Simulation summary

BaCrN$_2$ (Cmce) by r²SCAN → magnetic moment 0.00 Bohr magnetons per atom
MnPd$_3$Cu$_2$ (P-3m1) by r²SCAN → magnetic moment 0.79 Bohr magnetons per atom
FeSbO$_4$ (Cmmm) by r2SCAN+U → magnetic moment 0.00 Bohr magnetons per atom
Zr3Co2Ru (Cmmm) by r²SCAN → magnetic moment 0.35 Bohr magnetons per atom
LaHfGe (I4/mmm) by r²SCAN → magnetic moment 0.54 Bohr magnetons per atom
V$_2$Se$_3$ (C2/c) by r²SCAN → magnetic moment 0.80 Bohr magnetons per atom
Cs$_3$Ag$_2$PbF$_9$ (P-3m1) by r²SCAN → magnetic moment 0.00 Bohr magnetons per atom
Gd$_4$CoCl$_5$ (C2/m) by r2SCAN+rVV10 → magnetic moment 0.00 Bohr magnetons per atom
MnRh4Al3 (Pmmm) by r²SCAN → magnetic moment 0.57 Bohr magnetons per atom
KPuVBr$_6$ (P-31c) by r2SCAN+U → magnetic moment 0.89 Bohr magnetons per atom
K3Sc3UTe8 (R-3m) by r2SCAN+rVV10 → magnetic moment 0.13 Bohr magnetons per atom
K3Np2HfS6 (C2/m) by r2SCAN+rVV10 → magnetic moment 0.00 Bohr magnetons per atom
VFeNiGa (I-4m2) by r²SCAN → magnetic moment 0.00 Bohr magnetons per atom
C$_8$H$_{24}$F$_6$N$_2$Tc (R-3) by r2SCAN+rVV10 → magnetic moment 0.07 Bohr magnetons per atom
Y$_3$Ir$_2$Ge$_2$ (Pbcm) by r²SCAN → magnetic moment 0.09 Bohr magnetons per atom
Y$_4$Fe$_3$Al$_{16}$ (P4/mmm) by r²SCAN → magnetic moment 0.00 Bohr magnetons per atom